| formula | space group | functional | net moment [μB per atom] |
|---|---|---|---|
| SiTeS | I2_12_12_1 | B3LYP | 0.00 |